Computed values

With TASK on r²SCAN geometries, we obtain for V-doped SiGe (F-43m, 3.7×10²⁰ cm⁻³, 1.56% of Si sites substituted) (chemically ordered alloy, periodic neutral impurities, r2SCAN lattice of the undoped host, spin-orbit coupling neglected) (remark: not checked against measurements) a Fermi level below the valence band edge of 0.158 eV and a Fermi level below the conduction band edge of 1.303 eV. With optB88-vdW//rev-vdW-DF2, we obtain for the elementary reaction ZrBr4(ads) + SiH3(ads) → ZrBr3(ads) + SiH3Br(ads) on the Si-terminated (021) surface of ZrSi2 in the c < a < b setting (remark: this method puts whole depositions too far uphill) a reaction energy (each species adsorbed separately) of 0.82 eV. Calculations on the aqueous conversion of [Co(C7H3NO4)(H2O)3] (distorted octahedral, quartet, ligand bound by 2 carboxyl O and 1 ring N) to [Co(C7H3NO4)(H2O)4] (octahedral, quartet, ligand bound by 1 carboxyl O and 1 ring N) (balanced by liquid water; ligand, in any protonation state: dipicolinate) with PBE0-D3(BJ)/SMD//B3LYP-D4 with no outer waters (remark: not checked against measurements) yield a standard Gibbs energy change at 25 °C of 17.6 kJ/mol. With PBEsol, we obtain for the band of the wag of CH2 bonded to C and Zn (mixed with the rock of CH3 bonded to C; one mode per cell) at the reacting site after the step O-SiMe3* + ZnEt2 → O-ZnEt* + SiMe3Et (earlier: SiMe3(NMe2) binds at O-H and loses NMe2 as HNMe2) on OH-terminated α-cristobalite SiO2(101) with 4.9 single Si-OH groups per nm² (1.6 nm² per periodic cell) (remark: not checked against measurements; the product may have lower forms) an infrared intensity (per cell, field normal to the surface) of 0.2 km/mol. Calculations on an O atom (bonded to 2 Ga and 2 Zn; 3.46 Å from the defect) at an O vacancy with one H 3.9 Å away (charge -1; as H on metal; the missing O was bonded to 1 In, 2 Ga and 1 Zn; the metals nearest to the vacant site are Zn at 1.5 Å, Ga at 1.8 Å, Ga at 2.1 Å, Zn at 2.6 Å and In at 3.6 Å) in amorphous 2:3:1 indium-gallium-zinc oxide with r²SCAN (remark: not checked against measurements; a learned potential made the glass; metals trap two of the electrons, and in HSE06 such forms are almost never as stable as charge +1; without the cell's charged background, about 0.2 eV higher per unit of positive charge; with the core hole its sign may differ) yield an initial-state O 1s binding-energy shift (relative to its element's mean in the defect-free film) of -0.01 eV and an initial-state O 1s binding-energy shift (relative to the same atom without the defect) of 0.11 eV. Calculations on the reaction O3* → O2* + O* on Ir(111) precovered with 1.2 (EtCp) per nm² (1.61 nm² cell) with optB88-vdW//rev-vdW-DF2 (remark: not checked against measurements; an adsorbed state may be short-lived; it may split as it lands) yield a reaction energy (each species adsorbed separately) of -2.04 eV. Calculations on the reaction HfF4* + Si* → HfF3* + SiF* on Si-terminated HfSi(210) (axes b < c < a) with rev-vdW-DF2 (remark: the saddle is only one stage's, and another may be higher; the barrier may be too low, as DFT didn't follow the whole path; DFT didn't follow the whole path) yield a Hf-F distance in the transition state (breaking bond) of 3.51 Å, a F-Si distance in the transition state (forming bond) of 1.68 Å, a magnitude of the transition state's imaginary frequency (rigid slab) of 78 cm-1, a net Bader charge on the adsorbate in the transition state of -0.81 e and a zero-point correction to the forward barrier of -0.01 eV. Calculations on an O atom (bonded to 2 In and 1 Ga at 1.86 to 2.19 Å) in amorphous In-Ga-Zn oxide (In:Ga:Zn = 1:2:1) (defect-free, quenched sample 8) with LAK on r²SCAN geometries (remark: such values missed their lab check; a learned potential made the glass; the sign means little, as η is near 1) yield a quadrupole coupling C_Q of ¹⁷O of -4.25 MHz. With HSE06, we obtain for substitutional N paired with substitutional S in diamond (carbon) (charge 0, spin 1/2, about Cs symmetry, nucleus: C with 3 C at 1.50 to 1.54 Å and 1 S at 1.68 Å, 1.68 Å from the atom with the most spin, mean of 2 alike) (remark: this charge is never the stable one) a principal ¹³C hyperfine value (smallest in size) of 56.4 MHz, a principal ¹³C hyperfine value (middle in size) of 58.0 MHz, a principal ¹³C hyperfine value (largest in size) of 67.3 MHz and a core-polarization part of the isotropic ¹³C hyperfine coupling of -0.98 MHz. Calculations on an O atom (bonded to 2 In and 1 Ga; 3.02 Å from the defect) at an O vacancy holding one H (charge -1; as H on metal; the missing O was bonded to 3 Ga; nearest metals Ga at 2.0 Å, Ga at 2.0 Å, Ga at 2.6 Å, In at 3.2 Å and Ga at 3.3 Å) in amorphous indium-gallium oxide (1:2 In:Ga) with HSE06 on r²SCAN geometries (remark: such values missed their lab check; a learned potential made the glass; metals trap two of the electrons, and in HSE06 such forms are almost never as stable as charge +1) yield a quadrupole coupling C_Q of ¹⁷O of 5.60 MHz. Calculations on substitutional Sn paired with an interstitial Cu atom in Si (elemental silicon) (q = 0, S = 1/2, approximately C_2v symmetry) with DD-PBE0 on HSE06 geometries (remark: probably depends on the cell's size) yield a net spin on all the Cu atoms of 0.10 electrons, a net spin on all the Si atoms of 0.89 electrons and a net spin on all the Sn atoms of 0.01 electrons. Calculations on an O vacancy near the amorphous SiO2/β-Ga2O3(-201) interface (0.9 Å into the β-Ga2O3 layer from interface 2, site with 3 gallium neighbours) with TASK (remark: one site in one model; not converged with the cell's size; the same calculation in HSE06 missed its lab check) yield an effective correlation energy U (charge +1) of -0.89 eV. Calculations on Ag on Si's site in beta-Si3N4 (space group P63/m) (charge -2, spin 1/2, about Cs symmetry, nucleus: Si with 4 N at 1.65 to 1.76 Å, 3.14 Å from the atom with the most spin, mean of 2 alike) with PBEsol on HSE06 geometries yield a net spin on the atom (in its Voronoi cell) of 0.007 electrons. With r²SCAN + harmonic transition-state theory, we obtain for O diffusing interstitially in WN (tungsten mononitride) (space group Pm-3m) (in its equilibrium configuration O kicks out a host N atom and occupies its site) (remark: not checked against measurements; the lowest interstitial has a host atom off its site, which may take a high barrier to reach; in the undisturbed crystal it would dissolve less, bind to vacancies much more strongly and perhaps move faster; the barrier for three-dimensional diffusion is at rougher settings; one hop wasn't confirmed by a DFT saddle, so a barrier may be higher; a lower path may have been missed; reaching this path from the most stable site may cost more) a log10 of the diffusivity in m²/s (100 °C) of -86.2, a log10 of the diffusivity in m²/s (400 °C) of -50.8, a log10 of the diffusivity in m²/s (800 °C) of -34.4, an activation energy of diffusion (Arrhenius slope at 400 °C) of 5.87 eV and a log10 of the diffusion prefactor D0 in m²/s (400 °C) of -6.8. Calculations on a threefold-coordinated Ge atom with one dangling bond and three Ge neighbours, near the interface between GeO2 and Ge(001) (1.5 Å into the Ge from interface 2, total charge 0, reaction: Ge• + H2 → Ge-H + H) with RPBE (remark: one path at one site in one model; not checked against measurements) yield a reaction energy from separated reactants to separated products of 2.12 eV. Calculations on intact adsorbed HfCp2Me2 on hydroxylated monoclinic HfO2(-111), with 2.3 terminal OH and 2.3 bridging OH per nm² (coverage 0.76 per nm²) with r²SCAN on r²SCAN+rVV10 geometries yield a shift of the vacuum level by the adsorbate (relative to the adsorbate-free surface) of -0.91 eV. With rev-vdW-DF2, we obtain for an ordered monolayer of the alkyne C20H38 (R-C≡CH → RCC* + ½ H2, R = octadecyl) on bare Rh(111) (4.6 molecules per nm², 2 per cell) a number of gauche bonds in the tails of 0 per cell, a mean number of bonds to the surface of 5.5 per molecule and a mean bond length from the molecule's C to the surface's Rh of 2.12 Å. Calculations on Ga-site Y paired with a Ga vacancy in GaP (gallium monophosphide) (in the most stable geometry along its diffusion pathway) with HSE06 (remark: not checked against measurements) yield a relaxation volume (charge -3, Fermi level at the valence band top) of 2.6 Å³ and a relaxation volume (charge -3, Fermi level at the conduction band bottom) of 12.2 Å³. With r²SCAN+rVV10, we obtain for the etch step *In + *OH + HF(g) + NH3(g) → *In-F + H2O(g) + NH3(g) (HF turning OH into H2O, with NH3 as the proton's relay) on hydroxylated bixbyite In2O3(111), with 3.4 bridging OH per nm² (1.78 nm² cell) a highest occupied level of the slab (before the step, relative to vacuum) of -5.78 eV, a lowest unoccupied level of the slab (before the step, relative to vacuum) of -4.04 eV, a highest occupied level of the slab (after the step, with any gaseous product gone, relative to vacuum) of -5.88 eV and a lowest unoccupied level of the slab (after the step, with any gaseous product gone, relative to vacuum) of -4.17 eV. With LC-ωPBE-D3(BJ)/SMD//B3LYP-D4 with no outer waters, we obtain for the aqueous conversion of [Y(C2H3O2)(OH)(H2O)5]⁺ (distorted dodecahedral, singlet, ligand bound by 2 carboxyl O) to [Y(C2H3O2)(OH)(H2O)4]⁺ (pentagonal bipyramidal, singlet, ligand bound by 2 carboxyl O) (balanced by liquid water; ligand, in any protonation state: acetate) (remark: not checked against measurements) a standard Gibbs energy change at 25 °C of -10.6 kJ/mol. With ωB97M-V//r²SCAN+rVV10, we obtain for HCOOH adsorbed on bare GaN(10-10) (coverage 1.01 per nm², intact) (remark: not checked against measurements; at best metastable, as a reacted form is lower in r2SCAN+rVV10) an adsorption energy (negative if bound) of -1.86 eV. With r²SCAN-D4/SMD//B3LYP-D4 with no outer waters, we obtain for [La(H2O)9]³⁺ + C10H12N2O8⁴⁻ ⇌ [La(C10H12N2O8)(H2O)3]⁻ + 6 H2O (aq) (ligand, in any protonation state: ethylenediaminetetraacetate) (remark: the same calculation in ωB97M-V/SMD missed its lab check; the method's mean absolute error on like measurements is 10.1 log units) a log10 of the binding constant at 25 °C of 35.7. Calculations on the second transition state in the aqueous cleavage of the Hf-O bond of HfF3-OHf(OH)3 (a cluster model of HfO2) by H2O2 (keeping its O-O bond) (3 further explicit waters, etchant at 1 mol/L, a path on which the metal first binds the new group; at this point: H transfer) with B3LYP-D4/C-PCM yield a Hf-O distance (bond to the leaving group) of 2.179 Å and a magnitude of the imaginary frequency of 481 cm-1. With ωB97X-D3(BJ), we obtain for the prereaction complex for the ligand exchange HfF4(g) + In(CH3)3(g) → Hf(CH3)F3(g) + In(CH3)2F(g) (S = 0) a In-F distance (bond that the reaction forms) of 2.29 Å and a In-F Mayer bond order (bond that the reaction forms) of 0.20.